[HSEsol] InSiTeS2, sheet: ionization energy = 6.4 eV